ZrC [Fm3̄m], lithium diffusion via vacancies, on Zr's site, paired with a vacancy of Zr, rich limits set by the pure elements or spontaneous vacancies, ignoring other compounds
functional: DFT-r2SCAN
remark: this method missed its lab check; diffusion in real samples may be far faster
diffusion activation energy at the equilibrium vacancy concentration under Zr-rich conditions: 9.17 eV
diffusion activation energy at the equilibrium vacancy concentration under C-rich conditions: 8.02 eV

Ti₂N [P4₂/mnm], iridium diffusion via vacancies, on Ti's site, paired with a vacancy of Ti, rich limits set by the pure elements or spontaneous vacancies, ignoring other compounds
functional: RPBE on r2SCAN geometries
remark: the same calculation in r2SCAN missed its lab check; diffusion in real samples may be far faster
diffusion activation energy at the equilibrium vacancy concentration under Ti-rich conditions: 5.10 eV
diffusion activation energy at the equilibrium vacancy concentration under N-rich conditions: 3.32 eV

HfC [Fm3̄m], manganese diffusion via vacancies, on Hf's site, paired with a vacancy of Hf, rich limits set by the pure elements or spontaneous vacancies, ignoring other compounds
functional: optB86b-vdW on r2SCAN geometries
remark: the same calculation in r2SCAN missed its lab check; a lower path may be missing; diffusion in real samples may be far faster
diffusion activation energy at the equilibrium vacancy concentration under Hf-rich conditions: 12.16 eV
diffusion activation energy at the equilibrium vacancy concentration under C-rich conditions: 10.74 eV

Ta₂AlC [P6₃/mmc], niobium diffusion via vacancies, on Al's site, paired with a vacancy of Al
functional: DFT-r2SCAN
remark: this method missed its lab check; diffusion in real samples may be far faster
activation energy of diffusion with equilibrium vacancies, referenced to bulk Al: 4.35 eV

TiTaN₂ [I4₁/amd], migration of the Cd_N–V_N pair, an ordered alloy
functional: PBEsol on r2SCAN geometries
remark: the same calculation in r2SCAN missed its lab check; diffusion in real samples may be far faster
activation energy of diffusion with equilibrium vacancies, referenced to N₂: 4.35 eV

MoC [P-6m2], In migration by the vacancy mechanism, on C's site, paired with a vacancy of C, rich limits set by the pure elements or spontaneous vacancies, ignoring other compounds
functional: DFT-r2SCAN
remark: this method missed its lab check; an upper bound; diffusion in real samples may be far faster
diffusion activation energy at the equilibrium vacancy concentration under Mo-rich conditions: 3.81 eV
diffusion activation energy at the equilibrium vacancy concentration under C-rich conditions: 4.24 eV

AuAl₂ [Fm3̄m], platinum diffusion via vacancies, starting from Pt on Al's site and a vacancy of Al, whose lowest pair has Pt moved to Au's site, rich limits set by the pure elements or spontaneous vacancies, ignoring other compounds
functional: optB86b-vdW on r2SCAN geometries
remark: the same calculation in r2SCAN missed its lab check; diffusion in real samples may be far faster
diffusion activation energy at the equilibrium vacancy concentration under Au-rich conditions: 1.75 eV
diffusion activation energy at the equilibrium vacancy concentration under Al-rich conditions: 2.41 eV

Ti [P6₃/mmc], sodium diffusion via vacancies, on Ti's site, paired with a vacancy of Ti
functional: RPBE on r2SCAN geometries
remark: the same calculation in r2SCAN missed its lab check on differences between solutes; a structure wasn't relaxed in its final electronic state
intrinsic diffusion activation energy (equilibrium vacancies): 2.45 eV
extrinsic diffusion activation energy (fixed vacancy concentration): 0.36 eV

Ti₃SiC₂ [P6₃/mmc], iridium diffusion via vacancies, on Si's site, paired with a vacancy of Si
functional: RPBE on r2SCAN geometries
remark: the same calculation in r2SCAN missed its lab check; diffusion in real samples may be far faster
activation energy of diffusion with equilibrium vacancies, referenced to bulk Si: 2.60 eV

Mo2C [Pbcn], Cr migration by the vacancy mechanism, on Mo's site, paired with a vacancy of Mo, axes a < c < b, rich limits set by the pure elements or spontaneous vacancies, ignoring other compounds
functional: optB86b-vdW on r2SCAN geometries
remark: the same calculation in r2SCAN missed its lab check; diffusion in real samples may be far faster
diffusion activation energy at the equilibrium vacancy concentration under Mo-rich conditions: 5.28 eV
diffusion activation energy at the equilibrium vacancy concentration under C-rich conditions: 5.00 eV

Ti₂CN [I4₁/amd], migration of the Sn_Ti–V_Ti pair, an ordered alloy
functional: DFT-r2SCAN
remark: this method missed its lab check; diffusion in real samples may be far faster
activation energy of diffusion with equilibrium vacancies, referenced to bulk Ti: 9.70 eV

V₂N [P3̄1m], gold diffusion via vacancies, on V's site, paired with a vacancy of V, rich limits set by the pure elements or spontaneous vacancies, ignoring other compounds
functional: DFT-r2SCAN
remark: this method missed its lab check; diffusion in real samples may be far faster
diffusion activation energy at the equilibrium vacancy concentration under V-rich conditions: 4.82 eV
diffusion activation energy at the equilibrium vacancy concentration under N-rich conditions: 3.18 eV

Al [Fm3̄m], silver diffusion via vacancies, on Al's site, paired with a vacancy of Al
functional: RPBE on r2SCAN geometries
remark: the same calculation in r2SCAN missed its lab check on differences between solutes
intrinsic diffusion activation energy (equilibrium vacancies): 1.10 eV
extrinsic diffusion activation energy (fixed vacancy concentration): 0.56 eV

Mo₃Si [Pm3̄n], iridium diffusion via vacancies, on Mo's site, paired with a vacancy of Mo, rich limits set by the pure elements or spontaneous vacancies, ignoring other compounds
functional: PBEsol on r2SCAN geometries
remark: the same calculation in r2SCAN missed its lab check; an upper bound; diffusion in real samples may be far faster
diffusion activation energy at the equilibrium vacancy concentration under Mo-rich conditions: 4.48 eV
diffusion activation energy at the equilibrium vacancy concentration under Si-rich conditions: 3.98 eV

Os [P6₃/mmc], lanthanum diffusion via vacancies, on Os's site, paired with a vacancy of Os
functional: RPBE on r2SCAN geometries
remark: the same calculation in r2SCAN missed its lab check on differences between solutes; may not be converged with the cell's size
intrinsic diffusion activation energy (equilibrium vacancies): 4.37 eV
extrinsic diffusion activation energy (fixed vacancy concentration): 1.29 eV

Rh [Fm3̄m], bismuth diffusion via vacancies, on Rh's site, paired with a vacancy of Rh
functional: PBEsol on r2SCAN geometries
remark: the same calculation in r2SCAN missed its lab check on differences between solutes
intrinsic diffusion activation energy (equilibrium vacancies): 3.57 eV
extrinsic diffusion activation energy (fixed vacancy concentration): 1.40 eV

MoP [P6̄m2], titanium diffusion via vacancies, on Mo's site, paired with a vacancy of Mo, rich limits set by the pure elements or spontaneous vacancies, ignoring other compounds
functional: PBEsol on r2SCAN geometries
remark: the same calculation in r2SCAN missed its lab check; a structure wasn't relaxed in its final electronic state; a saddle isn't fully relaxed; diffusion in real samples may be far faster
diffusion activation energy at the equilibrium vacancy concentration under Mo-rich conditions: 6.55 eV
diffusion activation energy at the equilibrium vacancy concentration under P-rich conditions: 5.03 eV

Ru₂Al₃ [I4/mmm], lithium diffusion via vacancies, on Ru's site, paired with a vacancy of Ru, rich limits set by the pure elements or spontaneous vacancies, ignoring other compounds
functional: DFT-r2SCAN
remark: this method missed its lab check; an upper bound; diffusion in real samples may be far faster
diffusion activation energy at the equilibrium vacancy concentration under Ru-rich conditions: 5.53 eV
diffusion activation energy at the equilibrium vacancy concentration under Al-rich conditions: 3.62 eV

PtAl₂ [Fm3̄m], rhodium diffusion via vacancies, on Al's site, paired with a vacancy of Al, rich limits set by the pure elements or spontaneous vacancies, ignoring other compounds
functional: PBEsol on r2SCAN geometries
remark: the same calculation in r2SCAN missed its lab check; diffusion in real samples may be far faster
diffusion activation energy at the equilibrium vacancy concentration under Pt-rich conditions: 2.34 eV
diffusion activation energy at the equilibrium vacancy concentration under Al-rich conditions: 3.64 eV

Ni₂Al₃ [P3̄m1], beryllium diffusion via vacancies, on Ni's site, paired with a vacancy of Ni, rich limits set by the pure elements or spontaneous vacancies, ignoring other compounds
functional: RPBE on r2SCAN geometries
remark: the same calculation in r2SCAN missed its lab check; the whole cell distorts, so it may depend on the cell's size; an upper bound; diffusion in real samples may be far faster
diffusion activation energy at the equilibrium vacancy concentration under Ni-rich conditions: 4.22 eV
diffusion activation energy at the equilibrium vacancy concentration under Al-rich conditions: 2.73 eV

HfB₂ [P6/mmm], beryllium diffusion via vacancies, on Hf's site, paired with a vacancy of Hf, rich limits set by the pure elements or spontaneous vacancies, ignoring other compounds
functional: optB86b-vdW on r2SCAN geometries
remark: the same calculation in r2SCAN missed its lab check; may not be converged with the cell's size; diffusion in real samples may be far faster
diffusion activation energy at the equilibrium vacancy concentration under Hf-rich conditions: 9.36 eV
diffusion activation energy at the equilibrium vacancy concentration under B-rich conditions: 6.24 eV

VN [P6̄m2], iron diffusion via vacancies, on V's site, paired with a vacancy of V, rich limits set by the pure elements or spontaneous vacancies, ignoring other compounds
functional: PBEsol on r2SCAN geometries
remark: the same calculation in r2SCAN missed its lab check; diffusion in real samples may be far faster
diffusion activation energy at the equilibrium vacancy concentration under V-rich conditions: 7.19 eV
diffusion activation energy at the equilibrium vacancy concentration under N-rich conditions: 4.44 eV

WC [P-6m2], Pt migration by the vacancy mechanism, on C's site, paired with a vacancy of C, rich limits set by the pure elements or spontaneous vacancies, ignoring other compounds
functional: optB86b-vdW on r2SCAN geometries
remark: the same calculation in r2SCAN missed its lab check; an upper bound; diffusion in real samples may be far faster
diffusion activation energy at the equilibrium vacancy concentration under W-rich conditions: 4.97 eV
diffusion activation energy at the equilibrium vacancy concentration under C-rich conditions: 5.46 eV

Ti₅Si₃ [P6₃/mcm], bismuth diffusion via vacancies, on Ti's site, paired with a vacancy of Ti, rich limits set by the pure elements or spontaneous vacancies, ignoring other compounds
functional: PBEsol on r2SCAN geometries
remark: the same calculation in r2SCAN missed its lab check; diffusion in real samples may be far faster
diffusion activation energy at the equilibrium vacancy concentration under Ti-rich conditions: 5.08 eV
diffusion activation energy at the equilibrium vacancy concentration under Si-rich conditions: 3.73 eV

NbSi2 [P6222], Nb migration by the vacancy mechanism, self-diffusion, rich limits set by the pure elements or spontaneous vacancies, ignoring other compounds
functional: optB86b-vdW on r2SCAN geometries
remark: the same calculation in r2SCAN missed its lab check; an upper bound; diffusion in real samples may be far faster
diffusion activation energy at the equilibrium vacancy concentration under Nb-rich conditions: 8.21 eV
diffusion activation energy at the equilibrium vacancy concentration under Si-rich conditions: 6.62 eV

Nb [Im3̄m], sodium diffusion via vacancies, on Nb's site, paired with a vacancy of Nb
functional: DFT-r2SCAN
remark: this method missed its lab check on differences between solutes
intrinsic diffusion activation energy (equilibrium vacancies): 2.95 eV
extrinsic diffusion activation energy (fixed vacancy concentration): 0.17 eV

W [Pm3̄n], gallium diffusion via vacancies, on W's site, paired with a vacancy of W
functional: optB86b-vdW on r2SCAN geometries
remark: the same calculation in r2SCAN missed its lab check on differences between solutes
intrinsic diffusion activation energy (equilibrium vacancies): 6.12 eV
extrinsic diffusion activation energy (fixed vacancy concentration): 2.51 eV

NiSi₂ [Fm3̄m], cobalt diffusion via vacancies, on Ni's site, paired with a vacancy of Ni, rich limits set by the pure elements or spontaneous vacancies, ignoring other compounds
functional: optB86b-vdW on r2SCAN geometries
remark: the same calculation in r2SCAN missed its lab check; an upper bound; diffusion in real samples may be far faster
diffusion activation energy at the equilibrium vacancy concentration under Ni-rich conditions: 5.80 eV
diffusion activation energy at the equilibrium vacancy concentration under Si-rich conditions: 4.82 eV

NbN [P6̄m2], cadmium diffusion via vacancies, on Nb's site, paired with a vacancy of Nb, rich limits set by the pure elements or spontaneous vacancies, ignoring other compounds
functional: PBEsol on r2SCAN geometries
remark: the same calculation in r2SCAN missed its lab check; diffusion in real samples may be far faster
diffusion activation energy at the equilibrium vacancy concentration under Nb-rich conditions: 6.19 eV
diffusion activation energy at the equilibrium vacancy concentration under N-rich conditions: 3.53 eV

OsAl [Pm3̄m], gold diffusion via vacancies, on Os's site, paired with a vacancy of Os, rich limits set by the pure elements or spontaneous vacancies, ignoring other compounds
functional: PBEsol on r2SCAN geometries
remark: the same calculation in r2SCAN missed its lab check; an upper bound; diffusion in real samples may be far faster
diffusion activation energy at the equilibrium vacancy concentration under Os-rich conditions: 4.38 eV
diffusion activation energy at the equilibrium vacancy concentration under Al-rich conditions: 3.67 eV

Nb₄N₃ [I4/mmm], rhenium diffusion via vacancies, on Nb's site, paired with a vacancy of Nb, rich limits set by the pure elements or spontaneous vacancies, ignoring other compounds
functional: RPBE on r2SCAN geometries
remark: the same calculation in r2SCAN missed its lab check; diffusion in real samples may be far faster
diffusion activation energy at the equilibrium vacancy concentration under Nb-rich conditions: 4.69 eV
diffusion activation energy at the equilibrium vacancy concentration under N-rich conditions: 3.32 eV

ZrSi₂ [Cmcm], tungsten diffusion via vacancies, on Zr's site, paired with a vacancy of Zr, axes c < a < b, rich limits set by the pure elements or spontaneous vacancies, ignoring other compounds
functional: PBEsol on r2SCAN geometries
remark: the same calculation in r2SCAN missed its lab check; an upper bound; diffusion in real samples may be far faster
diffusion activation energy at the equilibrium vacancy concentration under Zr-rich conditions: 8.17 eV
diffusion activation energy at the equilibrium vacancy concentration under Si-rich conditions: 5.89 eV